We ran DFT-r2SCAN on a substitutional Ca impurity at the Al site adjacent to a missing O atom in sapphire (alumina) (ground-state configuration in each charge state) (remark: not checked against measurements) and found that its trace of the relaxation volume tensor for q = -1, EF at the VBM is 9.5 Å^3, its charge-state -1 relaxation volume, Fermi level pinned to the conduction band edge is 1.5 Å^3, its strain derivative of the defect formation energy, dE_f/dε, for biaxial tension in the (001) plane, q = -1, EF at the VBM is -387 meV/%, its rate of change of the formation energy with uniaxial-stress tensile strain along [100], q = -1, Fermi energy at the valence band edge, lowest value over orientations is -139 meV/% and its maximum strain derivative of the defect formation energy over orientations, uniaxial tension along [100], charge state -1, Fermi level at the VBM is -132 meV/%.
We ran DD-r2SCAN on a Sn substitutional adjacent to a C self-interstitial in carbon (space group #227) (ground-state configuration in each charge state) (remark: depends on the cell's size) and found that its trace of the relaxation volume tensor for q = -1, EF at the VBM is 27.2 Å^3, its charge-state -1 relaxation volume, Fermi level pinned to the conduction band edge is 26.3 Å^3, its lower bound over defect orientations of the formation energy change per unit tensile biaxial strain in the (001) plane, charge -1, Fermi level at VBM is -1643 meV/%, its upper bound over defect orientations of the formation energy change per unit tensile biaxial strain in the (001) plane, charge -1, Fermi level at VBM is -975 meV/%, its rate of change of the formation energy with uniaxial-stress tensile strain along [110], q = -1, Fermi energy at the valence band edge, lowest value over orientations is -887 meV/% and its maximum strain derivative of the defect formation energy over orientations, uniaxial tension along [110], charge state -1, Fermi level at the VBM is -428 meV/%.
When a Si-on-C antisite adjacent to a N interstitial in 4H-silicon carbide (ground-state configuration in each charge state) is calculated with DFT-HSE06 (remark: not checked against measurements), the trace of the relaxation volume tensor for q = +1, EF at the VBM is 17.8 Å^3, the charge-state +1 relaxation volume, Fermi level pinned to the conduction band edge is 18.2 Å^3, the strain derivative of the defect formation energy, dE_f/dε, for biaxial tension in the (001) plane, q = +1, EF at the VBM is -422 meV/%, the rate of change of the formation energy with uniaxial-stress tensile strain along [100], q = +1, Fermi energy at the valence band edge, lowest value over orientations is -277 meV/% and the maximum strain derivative of the defect formation energy over orientations, uniaxial tension along [100], charge state +1, Fermi level at the VBM is 45 meV/%.
When a substitutional Cd impurity at the Ge site in rutile germanium dioxide (ground-state configuration in each charge state) is calculated with DFT-HSE06 (remark: not checked against measurements), the V_rel (q = 0) is 10.0 Å^3.
When a substitutional N impurity at the O site adjacent to a H interstitial in cubic scandium oxide (space group #206) (ground-state configuration in each charge state) is calculated with DFT-r2SCAN (remark: the pair may not be bound; not checked against measurements), the trace of the relaxation volume tensor for q = -2, EF at the VBM is 7.4 Å^3, the charge-state -2 relaxation volume, Fermi level pinned to the conduction band edge is 4.7 Å^3, the lower bound over defect orientations of the formation energy change per unit tensile biaxial strain in the (001) plane, charge -2, Fermi level at VBM is -96 meV/%, the upper bound over defect orientations of the formation energy change per unit tensile biaxial strain in the (001) plane, charge -2, Fermi level at VBM is -91 meV/%, the rate of change of the formation energy with uniaxial-stress tensile strain along [110], q = -2, Fermi energy at the valence band edge, lowest value over orientations is -54 meV/% and the maximum strain derivative of the defect formation energy over orientations, uniaxial tension along [110], charge state -2, Fermi level at the VBM is -16 meV/%.
When a substitutional Ag impurity at the In site in zincblende indium phosphide (space group #216) (ground-state configuration in each charge state) is calculated with DD-r2SCAN, the trace of the relaxation volume tensor for q = -2, EF at the VBM is -3.9 Å^3, the charge-state -2 relaxation volume, Fermi level pinned to the conduction band edge is -31.9 Å^3, the strain derivative of the defect formation energy, dE_f/dε, for biaxial tension in the (001) plane, q = -2, EF at the VBM is 16 meV/% and the strain sensitivity of the charged-state formation energy at the VBM, q = -2, uniaxial tensile stress along [110], signed per unit tensile strain is 8 meV/%.
We ran DFT-r2SCAN on a substitutional Mg impurity at the Al site adjacent to a substitutional Y impurity at the Al site in wurtzite aluminum nitride (space group #186) (ground-state configuration in each charge state) (remark: not checked against measurements) and found that its trace of the relaxation volume tensor for q = -1, EF at the VBM is 17.3 Å^3, its charge-state -1 relaxation volume, Fermi level pinned to the conduction band edge is 10.6 Å^3, its strain derivative of the defect formation energy, dE_f/dε, for biaxial tension in the (001) plane, q = -1, EF at the VBM is -541 meV/%, its rate of change of the formation energy with uniaxial-stress tensile strain along [100], q = -1, Fermi energy at the valence band edge, lowest value over orientations is -201 meV/% and its maximum strain derivative of the defect formation energy over orientations, uniaxial tension along [100], charge state -1, Fermi level at the VBM is -189 meV/%.
When a substitutional P impurity at the Si site adjacent to a substitutional P impurity at the Si site in zirconium silicate (space group #141) (ground-state configuration in each charge state) is calculated with DFT-HSE06 (remark: not checked against measurements), the V_rel (q = 0) is 3.3 Å^3, the slope of the defect formation energy versus biaxial strain in the (001) plane (tensile positive) for charge state 0 is -28 meV/%, the dE_f/dε for uniaxial stress ∥ [100] (ε > 0 in tension, q = 0, min. over orientations) is -16 meV/% and the highest slope of formation energy vs. tensile strain among defect orientations, uniaxial stress along [100], charge 0 is -10 meV/%.
When a substitutional Hg impurity at the Sn site in rutile tin dioxide (space group #136) (ground-state configuration in each charge state) is calculated with DFT-HSE06 (remark: not checked against measurements), the V_rel (q = 0) is 4.5 Å^3.
When a substitutional Mn impurity at the Ti site adjacent to a missing Ti atom in rocksalt titanium nitride (in the lowest-energy configuration along its migration path) is calculated with DFT-PBEsol (remark: a rival form or path lies close; not checked against measurements), the Ω_rel is -5.7 Å^3.
When a single vacancy adjacent to a H interstitial in diamond-cubic germanium (space group #227) (ground-state configuration in each charge state) is calculated with DD-r2SCAN (remark: the spin is unsure), the trace of the relaxation volume tensor for q = -1, EF at the VBM is -8.8 Å^3, the charge-state -1 relaxation volume, Fermi level pinned to the conduction band edge is -16.6 Å^3, the strain derivative of the defect formation energy, dE_f/dε, for biaxial tension in the (001) plane, q = -1, EF at the VBM is 53 meV/%, the rate of change of the formation energy with uniaxial-stress tensile strain along [110], q = -1, Fermi energy at the valence band edge, lowest value over orientations is -1 meV/% and the maximum strain derivative of the defect formation energy over orientations, uniaxial tension along [110], charge state -1, Fermi level at the VBM is 53 meV/%.
We ran DFT-HSE06 on S on Si's site next to Te on Si's site in diamond cubic Si (space group Fd-3m) (in its lowest form at each charge) and found that its trace of the relaxation volume tensor for q = +1, EF at the VBM is 11.8 Å^3, its charge-state +1 relaxation volume, Fermi level pinned to the conduction band edge is 8.9 Å^3, its strain derivative of the defect formation energy, dE_f/dε, for biaxial tension in the (001) plane, q = +1, EF at the VBM is -91 meV/%, its rate of change of the formation energy with uniaxial-stress tensile strain along [110], q = +1, Fermi energy at the valence band edge, lowest value over orientations is -75 meV/% and its maximum strain derivative of the defect formation energy over orientations, uniaxial tension along [110], charge state +1, Fermi level at the VBM is -9 meV/%.
When interstitial Ge in zinc-blende GaP (space group F-43m) (in the lowest form on its migration path) is calculated with DFT-r2SCAN (remark: a rival form or path lies close; not checked against measurements), the trace of the relaxation volume tensor for q = +2, EF at the VBM is 25.3 Å^3 and the charge-state +2 relaxation volume, Fermi level pinned to the conduction band edge is 19.2 Å^3.
We ran DFT-r2SCAN on a P interstitial in trinickel aluminide (space group #221) (most favorable position, P 6-fold coordinated by Ni) (remark: run without spin, though r2SCAN would give the crystal moments; rough, from a coarse k-mesh) and found that its Ω_rel is 19.4 Å^3.
When a substitutional F impurity at the O site adjacent to a substitutional Zr impurity at the Hf site in m-hafnium oxide (ground-state configuration in each charge state) is calculated with DD-r2SCAN (remark: not checked against measurements), the trace of the relaxation volume tensor for q = +1, EF at the VBM is 0.1 Å^3, the charge-state +1 relaxation volume, Fermi level pinned to the conduction band edge is 1.3 Å^3, the strain derivative of the defect formation energy, dE_f/dε, for biaxial tension in the (001) plane, q = +1, EF at the VBM is 1 meV/% and the strain sensitivity of the charged-state formation energy at the VBM, q = +1, uniaxial tensile stress along [100], signed per unit tensile strain is 31 meV/%.
When F on O's site next to P on Si's site in HfSiO4 (space group I41/amd) (in its lowest form at each charge) is calculated with DFT-r2SCAN (remark: not checked against measurements), the trace of the relaxation volume tensor for q = -4, EF at the VBM is 17.1 Å^3, the charge-state -4 relaxation volume, Fermi level pinned to the conduction band edge is 1.2 Å^3, the strain derivative of the defect formation energy, dE_f/dε, for biaxial tension in the (001) plane, q = -4, EF at the VBM is -220 meV/%, the rate of change of the formation energy with uniaxial-stress tensile strain along [100], q = -4, Fermi energy at the valence band edge, lowest value over orientations is -140 meV/% and the maximum strain derivative of the defect formation energy over orientations, uniaxial tension along [100], charge state -4, Fermi level at the VBM is -69 meV/%.
When Ir on Au's site at the coherent twin boundary on (111) in Au (space group Fm-3m) is calculated with r2SCAN (VASP), the relaxation volume far from the fault is -5.2 Å^3.
When F interstitial migration in hafnium diboride (space group #191) (at the energy maximum along the (001) in-plane migration path, 2 Hf and 4 B around F) is calculated with DFT-r2SCAN (remark: rough, from a coarse k-mesh), the Ω_rel is 14.6 Å^3.
We ran DFT-r2SCAN on a substitutional S impurity at the As site adjacent to a missing Ga atom in zincblende gallium arsenide (ground-state configuration in each charge state) (remark: the spin is unsure) and found that its V_rel (q = 0) is -15.1 Å^3, its slope of the defect formation energy versus biaxial strain in the (001) plane (tensile positive) for charge state 0 is 78 meV/%, its dE_f/dε for uniaxial stress ∥ [110] (ε > 0 in tension, q = 0, min. over orientations) is 7 meV/% and its highest slope of formation energy vs. tensile strain among defect orientations, uniaxial stress along [110], charge 0 is 70 meV/%.
When interstitial He in TiAl (space group P4/mmm) (most stable site, He next to 1 Ti and 4 Al) is calculated with DFT-r2SCAN (remark: run without spin, though r2SCAN would give the crystal moments; rough, from a coarse k-mesh), the Ω_rel is 8.5 Å^3.
We ran DFT-r2SCAN on a vanadium substitutional adjacent to a single vacancy in body-centered cubic tungsten (in the lowest-energy configuration along its migration path) (remark: a rival form or path lies close; the same calculation in PBEsol missed its lab check) and found that its Ω_rel is -8.0 Å^3.
We ran DFT-r2SCAN on a C interstitial adjacent to a missing Al atom in Al3Lu intermetallic (space group #221) and found that its defect relaxation volume (216-site supercell) is 9.9 Å^3, its nearest defect atom–Al distance is 1.98 Å, its separation between the C defect and the vacancy center is 2.21 Å and its QTAIM charge of the C defect atom is -2.86 e.
When a substitutional Be impurity at the Ga site adjacent to a substitutional Mn impurity at the Ga site in wurtzite gallium nitride (space group #186) (ground-state configuration in each charge state) is calculated with DFT-HSE06 (remark: not checked against measurements), the trace of the relaxation volume tensor for q = -1, EF at the VBM is -5.6 Å^3, the charge-state -1 relaxation volume, Fermi level pinned to the conduction band edge is -11.7 Å^3, the strain derivative of the defect formation energy, dE_f/dε, for biaxial tension in the (001) plane, q = -1, EF at the VBM is 85 meV/%, the rate of change of the formation energy with uniaxial-stress tensile strain along [100], q = -1, Fermi energy at the valence band edge, lowest value over orientations is 27 meV/% and the maximum strain derivative of the defect formation energy over orientations, uniaxial tension along [100], charge state -1, Fermi level at the VBM is 33 meV/%.
When a substitutional Li impurity at the Be site adjacent to a missing Be atom in wurtzite beryllium oxide (space group #186) (ground-state configuration in each charge state) is calculated with DFT-HSE06 (remark: not checked against measurements), the trace of the relaxation volume tensor for q = -1, EF at the VBM is 8.0 Å^3, the charge-state -1 relaxation volume, Fermi level pinned to the conduction band edge is 0.0 Å^3, the strain derivative of the defect formation energy, dE_f/dε, for biaxial tension in the (001) plane, q = -1, EF at the VBM is -280 meV/%, the rate of change of the formation energy with uniaxial-stress tensile strain along [100], q = -1, Fermi energy at the valence band edge, lowest value over orientations is -134 meV/% and the maximum strain derivative of the defect formation energy over orientations, uniaxial tension along [100], charge state -1, Fermi level at the VBM is -91 meV/%.